According to r2SCAN meta-GGA, the V_Si–V_O complex in low quartz (SiO₂) (most stable geometry for each charge state) (remark: the supercell may bias an open shell's anisotropy; depends on the cell's size; not checked against measurements) has a min eig(Pij), elastic dipole tensor, q = -1, EF − E_VBM = 0 (positive for expansion) of -26.3 eV, a median eigenvalue of Pij for q = -1 and EF = Ev (positive = lattice expansion) of 3.8 eV and a largest eigenvalue of the defect force-dipole tensor at charge -1, with the Fermi level at the valence band edge (positive when the defect expands the lattice) of 11.2 eV. According to ωB97X-D3(BJ), the transition state of the gas-phase reaction Hf(CH3)2Cp2 + Si(OH)3(Si(OH)3) → Hf(Si(OH)3)(CH3)Cp2 + Si(OH)3(CH3) (singlet path, step 1 of 2; second reactant: a molecular model of an oxygen vacancy, which is an Si-Si bond; surface modeled: silica) (remark: another of the model's groups binds in the highest saddle, which may lie too low) has a Si-C internuclear distance for the bond formed in going from reactants to products of 3.10 angstrom and a MBO of the Si–C bond that forms in the reaction of 0.04.